Calculated properties

Q: What does r2SCAN ΔSCF on r2SCAN+rVV10 geometries give for a surface Cu atom (bonded to 2 Cl and 8 Cu; 1.7 Å below the surface's top heavy atom; one of 16 alike) of Cu(100), with half a layer of Cl in fourfold hollows (c(2×2))?
A: The binding energy of the Cu 2p3/2 photoemission line (zero at the Fermi level, calibrated using one measured line) is 932.45 eV, the Cu 2p3/2 binding energy shift relative to the substrate peak is -0.35 eV, the initial-state contribution to the substrate-referenced copper 2p3/2 binding-energy shift is -0.67 eV and the final-state contribution to the Cu 2p3/2 core-level shift relative to the substrate peak is 0.32 eV.